Simulation summary

Crystal & Case & Method & Remark & Result \\
\hline
a-InGaZnO$_4$ at a low density of 5.53 g/cm³ & O atom (bonded to 1 In, 1 Ga and 1 Zn at 1.82 to 2.26 Å), pristine structure from quench run 2 & r²SCAN with semicore states & such values missed their lab check; a learned potential made the glass & ¹⁷O C_Q 4.76 MHz \\
hydroxylated monoclinic ZrO2(-111), with 4.5 bridging OH per nm² & reaction HfCpCl3 → Hf(C5H5)Cl2* + Cl* (HfCpCl3 = trichloro(cyclopentadienyl)hafnium), 1.33 nm² cell, gas at 10 Pa & transition-state theory on HSE06-D3(BJ)//r²SCAN+rVV10 & r2SCAN+rVV10 missed its lab check on sticking probabilities; includes a rearrangement of the surface; the product can fall back, so it assumes a further step that takes 1 s & log10(r$_{net}$ / s⁻¹) per site at 150 °C, competing reactions neglected 1.9; log10(r$_{net}$ / s⁻¹) per site at 250 °C, competing reactions neglected 1.5; log10(r$_{net}$ / s⁻¹) per site at 350 °C, competing reactions neglected 1.2; log10(r$_{net}$ / s⁻¹) per site at 450 °C, competing reactions neglected 0.9 \\